crystal & space group & theory & cell parameter a [Å] & length of lattice vector b [Å] & lattice constant c [Å] & mass density [g/cm^3] & average nearest-neighbor distance ⟨d$_{NN}$⟩ [Å] & β (conventional cell) [deg] \\
\hline
ordered Hf$_{1.5}$Zr$_{0.5}$CN & C2/m & r2SCAN & 10.79 & 3.255 & 5.638 & 11.56 & 2.277 & 100.1 \\